DFT results

| Crystal | System | Method | Remark | Result |
|---|---|---|---|---|
| two-atom system of uncharged In and Sb in free space | lowest-energy state found, classical scattering from the repulsive branch, as a function of c.m. collision energy | scalar-relativistic CCSD(T) | not checked against measurements; less sure, as one determinant describes the pair poorly | diffusion cross-section Q⁽¹⁾ at E = 300 eV 3.60 Å² |
| two-atom system of uncharged Cd and Sb in free space | lowest-energy state found, classical scattering from the repulsive branch, as a function of c.m. collision energy | scalar-relativistic ωB97M-V | not checked against measurements | diffusion cross-section Q⁽¹⁾ at E = 100 eV 5.45 Å²; diffusion cross-section Q⁽¹⁾ at E = 300 eV 3.58 Å²; diffusion cross-section Q⁽¹⁾ at E = 1000 eV 2.02 Å²; diffusion cross-section Q⁽¹⁾ at E = 3000 eV 1.10 Å² |
| two-atom system of uncharged Ne and Ag in free space | lowest-energy state found, classical scattering from the repulsive branch, as a function of c.m. collision energy | scalar-relativistic CCSD(T) | not checked against measurements | diffusion cross-section Q⁽¹⁾ at E = 100 eV 3.32 Å²; diffusion cross-section Q⁽¹⁾ at E = 300 eV 1.94 Å²; diffusion cross-section Q⁽¹⁾ at E = 1000 eV 0.961 Å²; diffusion cross-section Q⁽¹⁾ at E = 3000 eV 0.451 Å² |
| an isolated pair of neutral Ba and La atoms | lowest electronic state found, classical scattering by the repulsive part of the potential, by centre-of-mass energy | scalar-relativistic ωB97M-V | not checked against measurements | diffusion cross-section Q⁽¹⁾ at E = 100 eV 6.76 Å²; diffusion cross-section Q⁽¹⁾ at E = 300 eV 4.10 Å²; diffusion cross-section Q⁽¹⁾ at E = 1000 eV 2.18 Å²; diffusion cross-section Q⁽¹⁾ at E = 3000 eV 1.15 Å² |
| two-atom system of uncharged Zn and Nb in free space | lowest-energy state found, classical scattering from the repulsive branch, as a function of c.m. collision energy | scalar-relativistic ωB97M-V | not checked against measurements | diffusion cross-section Q⁽¹⁾ at E = 100 eV 4.11 Å²; diffusion cross-section Q⁽¹⁾ at E = 300 eV 2.53 Å²; diffusion cross-section Q⁽¹⁾ at E = 1000 eV 1.40 Å²; diffusion cross-section Q⁽¹⁾ at E = 3000 eV 0.755 Å² |
| an isolated pair of neutral Lu and Pt atoms | lowest electronic state found, classical scattering by the repulsive part of the potential, by centre-of-mass energy | scalar-relativistic PBE0 | not checked against measurements | diffusion cross-section Q⁽¹⁾ at E = 100 eV 5.13 Å²; diffusion cross-section Q⁽¹⁾ at E = 300 eV 3.50 Å²; diffusion cross-section Q⁽¹⁾ at E = 1000 eV 2.14 Å²; diffusion cross-section Q⁽¹⁾ at E = 3000 eV 1.27 Å² |
| two-atom system of uncharged N and Se in free space | lowest-energy state found, classical scattering from the repulsive branch, as a function of c.m. collision energy | scalar-relativistic r2SCAN | not checked against measurements | diffusion cross-section Q⁽¹⁾ at E = 100 eV 2.46 Å²; diffusion cross-section Q⁽¹⁾ at E = 300 eV 1.41 Å²; diffusion cross-section Q⁽¹⁾ at E = 1000 eV 0.648 Å²; diffusion cross-section Q⁽¹⁾ at E = 3000 eV 0.284 Å² |
| an isolated pair of neutral O and La atoms | lowest electronic state found, classical scattering by the repulsive part of the potential, by centre-of-mass energy | scalar-relativistic CCSD(T) | not checked against measurements | diffusion cross-section Q⁽¹⁾ at E = 100 eV 3.00 Å²; diffusion cross-section Q⁽¹⁾ at E = 300 eV 1.91 Å² |
| two-atom system of uncharged Pd and Bi in free space | lowest-energy state found, classical scattering from the repulsive branch, as a function of c.m. collision energy | scalar-relativistic Hartree-Fock | not checked against measurements | diffusion cross-section Q⁽¹⁾ at E = 100 eV 5.84 Å²; diffusion cross-section Q⁽¹⁾ at E = 300 eV 3.86 Å²; diffusion cross-section Q⁽¹⁾ at E = 1000 eV 2.21 Å²; diffusion cross-section Q⁽¹⁾ at E = 3000 eV 1.24 Å² |
| two-atom system of uncharged Ti and Os in free space | lowest-energy state found, classical scattering from the repulsive branch, as a function of c.m. collision energy | scalar-relativistic CCSD(T) | not checked against measurements | diffusion cross-section Q⁽¹⁾ at E = 100 eV 3.89 Å²; diffusion cross-section Q⁽¹⁾ at E = 300 eV 2.60 Å²; diffusion cross-section Q⁽¹⁾ at E = 1000 eV 1.51 Å²; diffusion cross-section Q⁽¹⁾ at E = 3000 eV 0.815 Å² |
| an isolated pair of neutral Na and Tl atoms | lowest electronic state found, classical scattering by the repulsive part of the potential, by centre-of-mass energy | scalar-relativistic r2SCAN | not checked against measurements | diffusion cross-section Q⁽¹⁾ at E = 100 eV 3.94 Å²; diffusion cross-section Q⁽¹⁾ at E = 300 eV 2.37 Å²; diffusion cross-section Q⁽¹⁾ at E = 1000 eV 1.21 Å²; diffusion cross-section Q⁽¹⁾ at E = 3000 eV 0.599 Å² |
| an isolated pair of neutral Mn and Cd atoms | lowest electronic state found, classical scattering by the repulsive part of the potential, by centre-of-mass energy | scalar-relativistic Hartree-Fock | not checked against measurements | diffusion cross-section Q⁽¹⁾ at E = 100 eV 4.50 Å²; diffusion cross-section Q⁽¹⁾ at E = 300 eV 2.65 Å²; diffusion cross-section Q⁽¹⁾ at E = 1000 eV 1.41 Å²; diffusion cross-section Q⁽¹⁾ at E = 3000 eV 0.754 Å² |
| two-atom system of uncharged K and Ag in free space | lowest-energy state found, classical scattering from the repulsive branch, as a function of c.m. collision energy | scalar-relativistic r2SCAN | not checked against measurements | diffusion cross-section Q⁽¹⁾ at E = 100 eV 4.07 Å²; diffusion cross-section Q⁽¹⁾ at E = 300 eV 2.48 Å²; diffusion cross-section Q⁽¹⁾ at E = 1000 eV 1.35 Å²; diffusion cross-section Q⁽¹⁾ at E = 3000 eV 0.666 Å² |
| two-atom system of uncharged Te and La in free space | lowest-energy state found, classical scattering from the repulsive branch, as a function of c.m. collision energy | scalar-relativistic LDA | not checked against measurements | diffusion cross-section Q⁽¹⁾ at E = 100 eV 6.30 Å²; diffusion cross-section Q⁽¹⁾ at E = 300 eV 3.90 Å²; diffusion cross-section Q⁽¹⁾ at E = 1000 eV 2.14 Å²; diffusion cross-section Q⁽¹⁾ at E = 3000 eV 1.14 Å² |
| two-atom system of uncharged Cl and Sb in free space | lowest-energy state found, classical scattering from the repulsive branch, as a function of c.m. collision energy | scalar-relativistic Hartree-Fock | not checked against measurements | diffusion cross-section Q⁽¹⁾ at E = 100 eV 4.57 Å²; diffusion cross-section Q⁽¹⁾ at E = 300 eV 2.68 Å²; diffusion cross-section Q⁽¹⁾ at E = 1000 eV 1.37 Å²; diffusion cross-section Q⁽¹⁾ at E = 3000 eV 0.663 Å² |
| an isolated pair of neutral Ne and Rb atoms | lowest electronic state found, classical scattering by the repulsive part of the potential, by centre-of-mass energy | scalar-relativistic Hartree-Fock | not checked against measurements | diffusion cross-section Q⁽¹⁾ at E = 100 eV 3.15 Å²; diffusion cross-section Q⁽¹⁾ at E = 300 eV 1.78 Å²; diffusion cross-section Q⁽¹⁾ at E = 1000 eV 0.874 Å²; diffusion cross-section Q⁽¹⁾ at E = 3000 eV 0.391 Å² |